Simulation summary

Task: estimate the r2SCAN ΔSCF on r2SCAN+rVV10 geometries result for a Mo atom (bonded to 2 O and 2 Cl, and to 2 O of the surface) of intact adsorbed MoO2Cl2 on AlN(10-10), with one OH on each top Al and one H on each top N (coverage 1.08 per nm²) (remark: not checked against measurements; the surface is metastable, as it has a lower form; less sure for a transition metal in a compound).
Answer: Mo 3d5/2 core-level shift in the initial-state approximation, referenced to Mo with 2 O and 2 Cl bonded neighbours in gaseous MoO2Cl2 -1.04 eV